Computed values

crystal  symmetry  case  theory  binding energy of the loosest Na atom [eV]  voltage for the loosest Na atom [V]  volume that the loosest Na atom takes up [Å³]  change of the cell's net moment with one Na atom removed [μB]
Na5InO4  Pmmn, no. 59  element: Na  r2SCAN  3.58  3.58  -0.2  1